Calculated properties

iron telluride FeTe2, slab cut parallel to the (010) plane, about 9 Å thick, with Se for the outermost Te / LDA / work function φ 5.0 eV
aluminum nitride AlN, slab cut parallel to the (001) plane, about 10 Å thick / PBEsol / calculated minimum vertical band gap 3.392 eV
(11-20) WC-type NbN surface (space group No. 187), 4.4 Å film / PBEsol / work function φ 3.9 eV [experiment: NbN (phase not stated): work function = 3.92 eV]
tetragonal Ba-Mn-Au compound BaMnAu2 (space group No. 123) / PBE / net magnetic moment μ 1.1 μB/atom
Ta2Mo2CN (space group I-4m2), (100) surface, 8.7 Å film / PBE / work function φ 3.6 eV
cubic TiP2O7 (space group No. 205), Ge_P, 1 in 8 / LDA / net spin magnetization integrated over the cell 1 μB / maximum local spin moment 0.081 μB
(111) antifluorite Mg2Sn surface (space group No. 225), 3.9 Å film / PBE+D3(BJ) / CBM depth below vacuum 3.4 eV
molybdenum sulfide MoS2, Bi_Mo in a sheet, 1 in 12 / LDA (remark: doubtful: it includes the strain energy of another functional's geometry) / ΔE_sub 6.2 eV
ScGaAlN3 (space group P3m1), (11-20) surface, 9.2 Å film / PBE / mean nearest-neighbour distance 1.932 Å / extent of the slab's atomic coordinates along the surface normal 8.193 Å / shortest nearest-neighbor distance 1.865 Å
InGa2As2Sb (space group P3m1) / r2SCAN+D3(BJ) / calculated energy band gap 0.0 eV
monoclinic ordered Sc0.5In0.5N (space group No. 12), S_N (next to 2 In and 4 Sc), 1 in 16 / PBEsol / lattice parameter a 10.81 Å / cell parameter along the b axis 3.267 Å / c lattice constant 5.644 Å / average bond length at the dopant site (6 nearest neighbors) 2.491 Å / ΔV/V (per-atom volumes) 3.546 %
calcite-type InBO3 (space group No. 167), N_O, 1 in 24 / r2SCAN / net spin magnetization integrated over the cell 1 μB / maximum local spin moment 0.452 μB
(110) chalcopyrite MgSnAs2 surface, 10.8 Å film / r2SCAN / IP 5.4 eV
ordered Sb2S1.5Te1.5, N_S (5-fold site) in a sheet, 1 in 6 / PBE (remark: doubtful) / work function φ 5.0 eV
monoclinic ordered Ge1.5Si1.5N4 (space group No. 6), neutral V_Ge (site 2 of 3), 42-atom cell, from the pure elements / r2SCAN (remark: doubtful: it includes the strain energy of another functional's geometry) / energy of formation 9.3 eV
trigonal aluminum indium nitride AlIn5N6 (space group No. 157) / r2SCAN / calculated energy band gap 0.6 eV
(010) monoclinic magnesium tin oxide MgSn2O3 surface (space group No. 11), 4.0 Å film / PBE0@PBE / CBM depth below vacuum 2.2 eV
(110) tetragonal ordered KBr0.5I0.5 surface (space group No. 123), 11.9 Å film / PBE+rVV10L / calculated energy band gap 3.2 eV
(11-20) trigonal NbWCN surface (space group No. 156), 8.7 Å film / PBEsol / electronic density of states near the Fermi level (within about 0.2 eV) 0.507 states/eV per atom
Li3As (space group Fm-3m), (110) surface, 19.5 Å film / vdW-DF / IP 3.8 eV
(100) tetragonal silver copper indium sulfide AgCuIn2S4 surface (space group No. 82), 14.0 Å film / PBE+D3(BJ) / IP 5.0 eV
(100) t-HfO2 surface, 16.0 Å film / HSE06@PBE / CBM depth below vacuum 1.3 eV [experiment: HfO2 (phase not stated): electron affinity = 2.7 eV]
(111) cubic iridium silicide IrSi2 surface (space group No. 225), 13.1 Å film / r2SCAN / calculated energy band gap 0.0 eV
HfSSe (space group P3m1), sheet, 2 layers / PBE / CBM depth below vacuum 5.1 eV
orthorhombic platinum silicide Pt3Si2 (space group No. 63) / MACE-MPA-0 (machine-learned potential) / volume 15 Å³ per atom
trigonal AlBNP (space group No. 156) / PBE0 / calculated largest energy gap near the Fermi level 1.863 eV / calculated E_gap (HOMO-LUMO) 1.863 eV
triclinic SiGe3N4O2 (space group No. 1) / PBE / volume 14 Å³ per atom
HfZrGe2O8 (space group P422), neutral Zr-on-Ge antisite, 24-atom cell, from the pure elements / PBEsol / energy of formation -4.7 eV
scandium antimonide ScSb, slab cut parallel to the (001) plane, about 12 Å thick, with Lu for the outermost Sc / PBE / work function φ 4.1 eV
Au, Cu_Au, 1 in 27 / PBEsol (remark: doubtful) / electronic density of states near the Fermi level (within about 0.4 eV) 0.261 states/eV per atom
SnGeSi6O16 (space group C2) / PBEsol / formation energy -2.5 eV/atom
tetragonal barium zirconium titanium oxide Ba2ZrTiO6 (space group No. 99), neutral Ba_Zr, 40-atom cell / LDA / mean outward relaxation of the nearest neighbours around the defect 0.200 Å / largest displacement of a host atom 0.387 Å